Computed values

Ti₂Sn₃S₅Se₅ (space group Cm, #8) / r2SCAN+D3(BJ) / average electron effective mass: 0.99 mₑ
MgLaScO4 (space group Aem2) / r2SCAN / average electron effective mass: 1.13 mₑ
GaAl₄AsSb₄ (space group Imm2, #44), at 3 GPa / PBEsol / average electron effective mass: 0.12 mₑ
GaAl₂BN₄ (space group P2/m, #10) / r2SCAN / average electron effective mass: 0.42 mₑ
K2BiSbO4 (space group C2) / r2SCAN+D3(BJ) / average electron effective mass: 0.61 mₑ
Ca₂Al₃GaSe₈ (space group Pm, #6) / N12 (remark: doubtful) / average electron effective mass: 0.61 mₑ
Bi₂SSe₂ (space group C2/m, #12) / r2SCAN (remark: doubtful) / average electron effective mass: 0.17 mₑ
Ba₄SbTe₂Br (space group I4/mmm, #139) / r2SCAN (remark: doubtful) / average electron effective mass: 0.38 mₑ
C₁₄H₈N₂Se₃ (space group Pca2₁, #29) / MS0 / average electron effective mass: 2.95 mₑ
zinc-blende aluminium phosphide (space group F4̄3m, #216) / AM05 / average electron effective mass: 0.32 mₑ
Co₈P₈Te₅Se₃ (space group P1, #1) / PBEsol (remark: doubtful: the gap is so narrow that the bands may be inverted) / average electron effective mass: 1.47 mₑ
Ba₃MoO₆ (space group C2/m, #12), +4.5% shear strain between [100] and [010] / r2SCAN / average electron effective mass: 0.89 mₑ
KMgCuTe₂ (space group P2/c, #13) / r2SCAN / average electron effective mass: 0.49 mₑ
BeHgZn3Se5 (space group C2), C2 order with 50% unlike pairs / r2SCAN / average electron effective mass: 0.13 mₑ
Ca₃OTe₂ (space group P3̄m1, #164) / HSE06 / average electron effective mass: 0.39 mₑ
SrTe3 (space group P-421m) / r2SCAN / average electron effective mass: 0.38 mₑ
Rb₂LiAuH₆ (space group I4/mmm, #139) / PBEsol / average electron effective mass: 0.67 mₑ
Pb₄GeSe₅ (space group I4, #79) / LDA / average electron effective mass: 0.32 mₑ
MgHg₂ZnTe₄ (space group P4̄m2, #115), +0.5% uniaxial strain along [001] / PBEsol / average electron effective mass: 0.04 mₑ
As₄Se₂S₃ (space group C2/c, #15) / r2SCAN+rVV10 / average electron effective mass: 0.53 mₑ
beryllium telluride (space group P3̄m1, #164) / r2SCAN+D3(BJ) / average electron effective mass: 0.36 mₑ
Li2GeF6 (space group P321) / r2SCAN / average electron effective mass: 0.81 mₑ
beta-magnesium molybdate, +4.5% uniaxial strain along [100] / r2SCAN / average electron effective mass: 3.22 mₑ
magnesium orthogermanate (space group I4̄2d, #122) / SG4 / average electron effective mass: 0.35 mₑ
BaCaNH (space group P6₃mc, #186) / PBEsol / average electron effective mass: 2.73 mₑ
FrAgSnCl₂F₄ (space group C2, #5), -0.8% biaxial strain in the (001) plane / r2SCAN+rVV10 / average electron effective mass: 0.58 mₑ
litharge (lead monoxide), +6.75% shear strain between [100] and [001] / SG4 / average electron effective mass: 0.33 mₑ
cesium cyanide (space group Pmmn, #59) / r2SCAN / average electron effective mass: 0.96 mₑ
Ga₂S₂Te (space group I4₁md, #109), -0.5% uniaxial strain along [100] / r2SCAN (remark: doubtful) / average electron effective mass: 0.42 mₑ
Si3CS8 (space group C2) / r2SCAN / average electron effective mass: 1.02 mₑ
CaNaAuGeS4 (space group C2), -4.5% biaxial strain in the (010) plane, other dimensions held / r2SCAN / average electron effective mass: 0.53 mₑ
C₂N₄O₄S₃ (space group C2/c, #15) / rVV10 / average electron effective mass: 2.89 mₑ